{"formula": "gaseous AsCl2(NiPr2)⁻", "case": "doublet, anion of: dichloro(diisopropylamino)arsine", "xc": "ωB97X-D3(BJ)", "As-Cl distance (center to ligand) [Å]": 2.524, "As-N distance [Å]": 1.804, "Cl-As-Cl angle [degrees]": 160, "Cl-As-N angle [degrees]": 93}